First-principles data

orthorhombic zirconium palladium silicide (ZrPdSi) (space group Pnma), point defect Hf_Zr, 1 in 8 by r2SCAN+D3(BJ)-ATM => substitution energy 0.20 eV
trigonal Sn4TiS2Se8 (space group P3m1), point defect P_S (site 2 of 2), 1 in 6 by HSE06+D3(BJ) => theoretical widest gap near the Fermi level 0.341 eV, theoretical gap between filled and empty levels 0.000 eV
Ti2RhNiSb2 (space group R3m) by HSE06 => theoretical band gap 0.00 eV
monoclinic HgZn2MgSeTe3 (space group Pm) by PBEsol => bulk modulus 47 GPa
tetragonal intermetallic Nb5In (space group P4/mmm), (110) slab, 9.6 Å film by TASK => theoretical band gap 0.00 eV
orthorhombic barium strontium oxide (Ba2SrO3) (space group Fddd) by MACE-MPA-0 (machine-learned potential) => shear modulus (Hill average) 39.67 GPa, Young's modulus (Hill average) 99.72 GPa, Poisson's ratio (Hill average) 0.257
hexagonal cesium molybdenum sulfide (CsMo3S3) (space group P6_3/m), (0001) slab, 8.8 Å film by HISS+SOC => ionization energy 4.10 eV
cubic intermetallic HfRuFeGa (space group F-43m) by PBEsol+DMFT => largest lasting moment of a d shell in the paramagnet 0.823 μB, largest instantaneous moment of a d shell 1.866 μB
GaO (space group P41212) by HSE06 => theoretical smallest direct gap 4.918 eV
monoclinic indium gallium aluminum antimonide (In3Ga4AlSb8) (space group Pm), point defect Sn_In (site 1 of 3), 1 in 6 by HSE06 => theoretical widest gap near the Fermi level 0.315 eV, theoretical gap between filled and empty levels 0.000 eV
strontium palladium silicide (SrPd2Si2), (100)-oriented film, about 8 Å thick, with Cu for the outermost Pd by HISS+SOC => work function 3.85 eV
orthorhombic strontium lutetium oxide (SrLu2O4) (space group Fddd) by mBJ => theoretical widest gap near the Fermi level 5.525 eV, theoretical gap between filled and empty levels 5.525 eV
trigonal Ti6CN (space group P-31c), point defect N_C^{0}, 48-atom cell, from the pure elements by r2SCAN => formation energy -2.31 eV
tetragonal PdAsO4 (space group I4_1md), point defect Sn_As, 1 in 6 by r2SCAN => lattice constant a 6.512 Å, lattice constant c 6.014 Å, mean distance from the doped site to its 6 nearest neighbours 2.046 Å, change in volume per atom 0.906 %
trigonal sodium hexafluorotitanate (Na2TiF6) (space group P-31m), point defect Na_i^{0}, 27-atom cell by DD-r2SCANH => theoretical widest gap near the Fermi level 7.679 eV, theoretical gap between filled and empty levels 1.123 eV, net spin moment of the cell 1 μB, largest spin moment on one atom 0.270 μB
rhombohedral RuSn2HfBa4O12 (space group R-3m) by MACE-MPA-0 (machine-learned potential) => volume 15.3 Å³/atom
tetragonal Sn4PtNiFe2Nb4 (space group I-4) by HSE06 => formation energy -0.18 eV/atom
trigonal intermetallic MgYAl4 (space group P-3m1), (10-10) slab, 9.5 Å film by PBEsol => density of states within about 0.2 eV of the Fermi level 0.593 states/eV per atom
intermetallic MoPt2, (001)-oriented film, about 12 Å thick, with Ni for the outermost Pt by PBEsol => density of states within about 0.2 eV of the Fermi level 1.042 states/eV per atom
orthorhombic NiCoPdIrSi2 (space group Pmm2) by SevenNet-l3i5 (machine-learned potential) => elastic Debye temperature 345.1 K
tetragonal barium nickel tin germanide (BaNiSnGe2) (space group I4mm), point defect Ag_Ni, 1 in 5 by r2SCAN => substitution energy 0.07 eV
tetragonal intermetallic Ti2Ni4CdGa (space group P4/mmm) by r2SCAN => lattice constant a 4.202 Å, lattice constant c 5.997 Å
monoclinic platinum cobalt nickel germanide (PtCo2NiGe4) (space group Pm) by r2SCAN => formation energy -0.25 eV/atom
MgLa2ZrO6 (space group P21/c) by MACE-MPA-0 (machine-learned potential) => volume 13.6 Å³/atom